Compound & Symmetry & System & Theory & Result \\
\hline
TlBr & - & sheet, +3.2% biaxial strain in its plane & PET-OMAD-S (machine-learned potential) & minimum optical phonon frequency ω_min at the Γ point (imaginary modes negative) 20.51 cm⁻¹ \\
CoSO4 & Cmcm & at 4.5 GPa & r2SCAN meta-GGA & minimum optical phonon frequency ω_min at the Γ point (imaginary modes negative) -67.11 cm⁻¹ \\
K3AgCr2O8 & P-3m1, no. 164 & - & DFT (PBE) & minimum optical phonon frequency ω_min at the Γ point (imaginary modes negative) 14.16 cm⁻¹; average electronic part of the relative permittivity 3.568; long-wavelength refractive index n∞ averaged over polarisation directions 1.889; linear birefringence (e-ray index minus o-ray index) -0.075 \\
CoAl & P-6m2, no. 187 & - & DFT (PBE) & minimum optical phonon frequency ω_min at the Γ point (imaginary modes negative) 227.1 cm⁻¹ \\